derived from the RPA on the volume (on r²SCAN's orbitals) gives tetragonal Ga2 Mo1 Ni9 in No. 123 a RPA mass density of 9.15 g/cc. derived from the RPA on the volume (on r²SCAN's orbitals) gives hexagonal ZnTiO₃ a RPA mass density of 5.16 g/cc. When ZnTiO3 (R-3) is measured, the density is 5.12 g/cm³ (298 K). derived from the RPA on the volume (on r²SCAN's orbitals) predicts that hexahydroborite (Ca[B(OH)₄]₂·2H₂O) has a RPA mass density of 1.898 g/cc. As measured, it has a density of 1.88 g/cm³ (hexahydroborite, calculated from X-ray cell). derived from the RPA on the volume (on r²SCAN's orbitals) gives hexagonal Li1 O2 Ta1 in No. 194 a RPA mass density of 9.66 g/cc. derived from the RPA on the volume (on r²SCAN's orbitals) predicts that Bi2Al4O9 in Pbam has a RPA mass density of 6.171 g/cc. Measurements on it find a density of 6.12 g/cm³. derived from the RPA on the volume (on r²SCAN's orbitals) gives phenakite (Be₂SiO₄) a RPA mass density of 2.963 g/cc. When Be2SiO4 (R-3) is measured, the density is 3 g/cm³ (phenazite, 298 K). derived from the RPA on the volume (on r²SCAN's orbitals) predicts that BaLa2H7 in I4/mmm has a RPA mass density of 4.791 g/cc. derived from the RPA on the volume (on r²SCAN's orbitals) predicts that tetragonal Ba3 O6 Sc2 in No. 139 has a RPA mass density of 5.40 g/cc. derived from the RPA on the volume (on r²SCAN's orbitals) predicts that triclinic MgB₃O₃(OH)₅·5H₂O in No. 2 has a RPA mass density of 1.865 g/cc. In the lab, it shows a density of 1.85 g/cm³ (kurnakovite, specific gravity of mineral). derived from the RPA on the volume (on r²SCAN's orbitals) predicts that orthorhombic H3 Hf1 Ni1 in No. 63 has a RPA mass density of 10.43 g/cc. derived from the RPA on the volume (on r²SCAN's orbitals) gives orthorhombic Al4 C1 O4 in No. 36 a RPA mass density of 2.705 g/cc. derived from the RPA on the volume (on r²SCAN's orbitals) gives orthorhombic Ga1 Mg2 N4 P1 in No. 31 a RPA mass density of 3.877 g/cc. derived from the RPA on the volume (on r²SCAN's orbitals) predicts that K2NiF4-type Ba₂SnO₄ has a RPA mass density of 6.65 g/cc. Experimentally, Ba2SnO4 (I4/mmm) has a density of 6.4 g/cm³ (nanostructure, experimental, nanocrystalline powder, hydrostatic in toluene). derived from the RPA on the volume (on r²SCAN's orbitals) predicts that rhombohedral C1 Cl1 La2 in No. 166 has a RPA mass density of 5.80 g/cc. derived from the RPA on the volume (on r²SCAN's orbitals) predicts that trigonal ordered MoTe₀.₅Se₁.₅ in No. 156 has a RPA mass density of 7.10 g/cc. derived from the RPA on the volume (on r²SCAN's orbitals) predicts that trigonal ordered WTe₀.₅Se₁.₅ in No. 156 has a RPA mass density of 9.30 g/cc.